Computed values

Calculations on a (11-20)-oriented film of La1 Sr1 (ca. 12 Å thick, outermost strontium exchanged for barium) with PBE+D4 yield an electronic density of states near the Fermi level (within about 0.2 eV) of 2.078 states/eV per atom.
With PBE, we obtain for a two-dimensional structure of Hf1 Pt1 S4 an IP of 6.1 eV.
Calculations on As4 Bi1 P2 Pd8 Sb1 Sr4 (space group #107) with MS2 (remark: doubtful: it includes the strain energy of another functional's geometry) yield a ΔH_mix relative to Sr2Pd4As2SbP (P4mm) and Sr2Pd4As2BiP (P4mm) of 0.694 meV/atom.
With revPBE, we obtain for La2H5 (space group I41/amd) an electronic density of states near the Fermi level (within about 0.4 eV) of 0.185 states/eV per atom.
With HSE06, we obtain for the (010) surface of ScCu3In2O6 (space group C2/m) (14.8 Å film) an electron affinity (EA) of 3.1 eV.
Calculations on the Ru_Ir defect in B2 Ir3 Th1 (space group #191) (1 out of 18) with PBEsol yield an electronic density of states near the Fermi level (within about 0.4 eV) of 0.403 states/eV per atom.
With revPBE, we obtain for a two-dimensional structure of Ga3 Se1 Te2 (remark: doubtful) an electron affinity (EA) of 3.7 eV.
With r2SCAN+D3(BJ), we obtain for a sheet of Sn3SiS8 a calculated widest band gap in the vicinity of the Fermi level of 1.569 eV and a calculated electronic gap between occupied and empty levels of 1.569 eV.
Calculations on Ir1 Ru1 (11-20) (space group #166) (9.4 Å thin film) with PBEsol yield an electronic density of states near the Fermi level (within about 0.2 eV) of 1.203 states/eV per atom.
Calculations on As2 Ni2 Sr1 (101) (space group #139) (3.9 Å thin film) with PBE yield an E_surf of 0.7 J/m².
Calculations on Cs1 I6 Pt1 Rb1 (space group #216) with HSE06@PBE yield a calculated band gap of 1.1 eV.
With PBEsol, we obtain for the neutral V_Sb defect in rocksalt yttrium antimonide (space group #225) (calculated in a cell of 32 atoms) a mean radial displacement of the defect's first coordination shell (positive outward) of 0.033 angstrom and a greatest distance moved by any host atom of 0.033 angstrom.
With PET-OMAD-S+D3(BJ) (machine-learned potential), we obtain for Al1 Ga1 In1 Sb3 (space group #156) a G_VRH of 23.72 GPa, a Hill Young's modulus EH of 61.71 GPa, an elastic stiffness c11 of 88.38 GPa, an elastic stiffness c12 of 35.47 GPa, an elastic stiffness c13 of 30.32 GPa and an elastic stiffness c33 of 96.24 GPa.
With r2SCAN, we obtain for the neutral P_In defect (site 3 of 5) in As4 In5 P1 (space group #8) (calculated in a cell of 30 atoms) (remark: doubtful) a cell spin magnetic moment of 0.223 μB and a maximum spin magnetic moment on a single atom of 0.028 μB.
With PBEsol, we obtain for a (100)-oriented film of NaHS (sodium hydrogen sulfide) (~11 Å thick, indexed on the ordered crystal's axes, outermost Na replaced by K) an electron affinity (EA) of 1.1 eV.
Calculations on C1 Nb1 Ta1 (11-20) (space group #156) (4.7 Å thin film) with LDA (remark: doubtful: it includes the strain energy of another functional's geometry) yield an E_surf of 3.7 J/m².
Calculations on SnSi3 (space group Fmm2) with PET-MAD-S 1.6 (machine-learned potential) yield an enthalpy of formation of 0.2 eV/atom.
With MEAM (force field), we obtain for the (110) surface of Al2Pd3 (space group I4/mmm) (4.4 Å film) an E_surf of 1.2 J/m².
Calculations on the neutral F_i defect in hexagonal lithium iodate (calculated in a cell of 30 atoms) with PBE (remark: doubtful) yield a cell spin magnetic moment of 0.118 μB and a maximum spin magnetic moment on a single atom of 0.066 μB.
With PBEsol, we obtain for Ti substituting for Mo in Cr2WMoN4 (space group P3m1) (1 in 4) an electronic density of states near the Fermi level (within about 0.4 eV) of 0.578 states/eV per atom.
With PBE+D3(BJ), we obtain for TiSnS4 (space group P2/m) an average spacing between neighboring layers of 5.568 angstrom.
Calculations on the neutral V_N defect (site 1 of 2) in C1 Hf4 N2 (space group #119) (35-atom supercell, referenced to the pure elements) with r2SCAN+rVV10 (remark: doubtful: it includes the strain energy of another functional's geometry) yield an E_form of 3.6 eV.
Calculations on Cu1 Nb1 (10-10) (space group #194) (3.4 Å thin film) with PBEsol yield an E_surf of 2.3 J/m².
With PBE, we obtain for PdNiGeSi (space group Pmn21) a mean atomic volume of 14 Å³ per atom.